First-principles data

Formula & System & Theory & Remark & G_rel of the product complex (25 °C, reference: infinitely separated reactants) [kJ/mol] \\
\hline
the aqueous cleavage of the Al-Sb bond of Al(OH)2(H2O)-SbH2 (a cluster model of AlSb) by HF & 3 further explicit waters, etchant at 1 mol/L, a path on which the metal first binds the new group & r²SCAN-D4/SMD//B3LYP-D4 & this method missed its lab check; includes the metal's uptake of water; the metal may hold too few waters & -118.2 \\